Computed values

Within PBEsol, Zr2VC3 (P4/mmm) is found to have a near-Fermi-level density of states (DOS, window half-width ≈ 0.4 eV) of 0.385 states/eV per atom, a G_VRH of 174.0 GPa, a modulus of elasticity (Hill average) of 423.3 GPa, a C11 of 468.2 GPa, a C12 of 161.0 GPa and a C13 of 109.2 GPa.
Within GAM, ZrMo2N3 (P-6m2) is found to have a near-Fermi-level density of states (DOS, window half-width ≈ 0.4 eV) of 0.544 states/eV per atom.
Within r2SCAN, Ga4Al2N3As3 (P-4m2) is found to have a near-Fermi-level density of states (DOS, window half-width ≈ 0.4 eV) of 0.119 states/eV per atom.
Within r2SCAN+D3(BJ)-ATM, Ba4Pt2ZnCuSb4 (Imm2) (-1% uniaxial strain along [001]) is found to have a near-Fermi-level density of states (DOS, window half-width ≈ 0.4 eV) of 0.214 states/eV per atom, a strain energy E_s of 0.824 meV per atom and an axial stress under uniaxial loading (tensile positive) of -0.954 GPa.
Within GAM, Zr2Ti3MoC6 (P4/mmm) is found to have a near-Fermi-level density of states (DOS, window half-width ≈ 0.4 eV) of 0.342 states/eV per atom.
Within PBEsol, Mg2CuPt3Zn6 (Imm2) is found to have a near-Fermi-level density of states (DOS, window half-width ≈ 0.4 eV) of 0.328 states/eV per atom, a G_VRH of 46.69 GPa, a modulus of elasticity (Hill average) of 124.0 GPa, a highest Γ-point phonon frequency of the simulation cell of 304.1 1/cm, an energy relative to the composition-weighted average of MgPt2Zn3 and MgCu2Zn3 in their P6/mmm forms of -16.47 meV per atom and a Poisson's ratio (Hill) of 0.329.
Within HSE06, PtPdNi4 (F-43m) (remark: doubtful: the run may have ended in a false, metastable or unconverged electronic or spin state) is found to have a near-Fermi-level density of states (DOS, window half-width ≈ 0.4 eV) of 0.456 states/eV per atom, a spin polarization near the Fermi level of -56.80 % and a largest single-site spin moment (m_max) of 0.888 μ_B.
Y4HfZrP6 (Cmmm) was studied in PBEsol (remark: doubtful: it relaxed to a cell whose proportions differ from the given one's by over 8%), where its near-Fermi-level density of states (DOS, window half-width ≈ 0.4 eV) equals 0.263 states/eV per atom, its G_VRH equals 73.10 GPa, its modulus of elasticity (Hill average) equals 179.4 GPa, its highest Γ-point phonon frequency of the simulation cell equals 338.0 1/cm, its energy relative to the composition-weighted average of Y2ZrP3 and Y2HfP3 in their I4/mmm forms equals -0.133 meV per atom and its Poisson's ratio (Hill) equals 0.227.